Calculated properties

* clean AlN(10-10) surface, surface Al atom (bonded to 3 N, and to O of the adsorbate; level with the adsorbate-free surface's top heavy atom; Al-N 1.78 to 1.92 Å, Al-adsorbate O 1.82 Å) beside intact adsorbed W(CO)6, surface coverage 1.08 nm⁻²: r²SCAN on r²SCAN+rVV10 geometries (remark: at best metastable, as a reacted form is lower; a bond of the surface opens) ground-state QTAIM charge of Al 2.42 e, net Bader charge of the core-ionized aluminum atom, core-hole charge included 2.75 e
* pristine (1-102) facet of α-phase Al2O3, surface Al atom (bonded to 5 O, and to Cl of the adsorbate; 0.3 Å below the adsorbate-free surface's top heavy atom) beside intact adsorbed HfCl4, surface coverage 0.82 nm⁻²: r²SCAN on r²SCAN+rVV10 geometries ground-state QTAIM charge of Al 2.50 e, net Bader charge of the core-ionized aluminum atom, core-hole charge included 2.90 e
* clean Al(111) surface, surface Al atom (bonded to 9 Al, and to C of the adsorbate; 0.1 Å above the adsorbate-free surface's top heavy atom; one of 2 alike) beside the adsorbed product of the step W(CO)5* → W(CO)4* + CO* (earlier: W(CO)6 dissociates at its bond to CO), surface coverage 0.91 nm⁻²: r²SCAN on r²SCAN+rVV10 geometries (remark: the product may have lower forms) ground-state QTAIM charge of Al 0.56 e, net Bader charge of the core-ionized aluminum atom, core-hole charge included -0.79 e, max–min spread in initial-state Al 2p3/2 chemical shifts among like atoms 0.09 eV